{"compound": "BiGeIn3", "space_group": "P21/m", "method": "DFT-PBEsol", "⟨d⟩ from the Ge site to its 12 NNs [Å]": 3.223}
{"compound": "AgAu3Ge", "space_group": "C2/c", "method": "DFT-PBEsol", "⟨d⟩ from the Ge site to its 12 NNs [Å]": 2.891}
{"compound": "AgGe2Ni", "space_group": "P21/m", "method": "DFT-PBEsol", "⟨d⟩ from the Ge site to its 12 NNs [Å]": 2.804}